Calculated properties

With rev-vdW-DF2//r2SCAN+rVV10, we obtain for the removal of one surface atom as AuCl(g) on clean Au(100) surface after uptake of 3.0 Cl atoms/nm² (surface area of 1.34 nm² per cell) (remark: not checked against measurements; an upper bound) a ΔE_removal at the most favorable site found, with any ligands drawn from the surface of 3.32 eV.
With rev-vdW-DF2//r2SCAN+rVV10, we obtain for the removal of one surface atom as LaF3(g) on restructured fluorinated hexagonal-La₂O₃(0001) slab with F, after exchanging 5.0 O per nm² for 2 F each (surface area of 1.20 nm² per cell) (remark: not checked against measurements; an upper bound) a ΔE_removal at the most favorable site found, with any ligands drawn from the surface of 4.80 eV.
Calculations on the removal of one surface atom as RhF(g) on initially bare Rh(100), after adsorbing 20.9 F per nm² (1.15 nm² cell) with rev-vdW-DF2//r2SCAN+rVV10 (remark: not checked against measurements; a rebuilt layer, which a real surface needn't reach; an upper bound; its electronic state is in doubt; r2SCAN+rVV10's magnetism here may be an artefact) yield a ΔE_removal at the most favorable site found, with any ligands drawn from the surface of 5.27 eV.
With RPBE//r2SCAN+rVV10, we obtain for the removal of one surface atom as SiCl(g) on initially bare Si(111), with adatoms and rest atoms (2×2), after adsorbing 3.9 Cl per nm² (1.53 nm² cell) (remark: not checked against measurements; an upper bound) a ΔE_removal at the most favorable site found, with any ligands drawn from the surface of 3.92 eV.
With rev-vdW-DF2//r2SCAN+rVV10, we obtain for the removal of one surface atom as GeF2(g) on H-terminated Ge(100)-(2×1), one H per dimer atom, after substituting F for 3.1 H per nm² (surface area of 1.28 nm² per cell) (remark: not checked against measurements; an upper bound; its electronic state is in doubt) a ΔE_removal at the most favorable site found, with any ligands drawn from the surface of 3.02 eV.
With r2SCAN+rVV10, we obtain for the removal of one surface atom as SiO(g) on initially bare CoSi2(111), ending in a Si-Co-Si trilayer, after adsorbing 16.4 O per nm² (1.10 nm² cell) (remark: not checked against measurements; a rebuilt layer, which a real surface needn't reach; an upper bound; r2SCAN+rVV10's magnetism here may be an artefact; the slab may be too thin) a ΔE_removal at the most favorable site found, with any ligands drawn from the surface of 5.55 eV.
With RPBE//r2SCAN+rVV10, we obtain for the removal of one surface atom as Ag(g) on initially bare Ag(100), after adsorbing 18.1 F per nm² (1.33 nm² cell) (remark: not checked against measurements; a rebuilt layer, which a real surface needn't reach; an upper bound) a ΔE_removal at the most favorable site found, with any ligands drawn from the surface of 2.29 eV.
With rev-vdW-DF2//r2SCAN+rVV10, we obtain for the removal of one surface atom as NbO2(g) on initially bare NbN(100) after replacing 5.2 N per nm² with O (surface area of 0.78 nm² per cell) (remark: not checked against measurements; an upper bound; the slab may be too thin) a ΔE_removal at the most favorable site found, with any ligands drawn from the surface of 6.78 eV.
With r2SCAN+rVV10, we obtain for the removal of one surface atom as H2O(g) on originally pristine α-quartz SiO₂(0001) siloxane surface that has adsorbed 2.8 HF per square nanometer (surface area of 1.44 nm² per cell) (remark: not checked against measurements; a rebuilt layer, which a real surface needn't reach; an upper bound) a ΔE_removal at the most favorable site found, with any ligands drawn from the surface of 1.94 eV.
With r2SCAN+rVV10, we obtain for the removal of one surface atom as NH3(g) on H adsorbed on clean ZrN(100), coverage 14.3 nm⁻² (surface area of 0.84 nm² per cell) (remark: not checked against measurements; a rebuilt layer, which a real surface needn't reach; an upper bound) a ΔE_removal at the most favorable site found, with any ligands drawn from the surface of 1.68 eV.
Calculations on the removal of one surface atom as TiCl4(g) on Cl-substituted anatase TiO₂(001), with 7.0 O/nm² of the initially bare surface replaced by 2 Cl per O (surface area of 1.28 nm² per cell) with rev-vdW-DF2//r2SCAN+rVV10 (remark: not checked against measurements; a rebuilt layer, which a real surface needn't reach; an upper bound; the starting surface has a lower form) yield a ΔE_removal at the most favorable site found, with any ligands drawn from the surface of 2.14 eV.
Calculations on the removal of one surface atom as Ti(g) on reconstructed clean C54-TiSi₂(001) after adsorption of 5.1 S per nm² (surface area of 1.57 nm² per cell) with rev-vdW-DF2//r2SCAN+rVV10 (remark: not checked against measurements; a rebuilt layer, which a real surface needn't reach; an upper bound) yield a ΔE_removal at the most favorable site found, with any ligands drawn from the surface of 6.90 eV.